Calculated properties

We ran r2SCAN, harmonic on ilmenite-type CuVO3 in R-3 (element: Cu) and found that its one-dimensional root-mean-square displacement of copper at 298 K from r2SCAN is 0.093 Å.

We ran r2SCAN, harmonic on orthorhombic NbCuSi in Pnma (element: Cu) and found that its one-dimensional root-mean-square displacement of copper at 298 K from r2SCAN is 0.071 Å.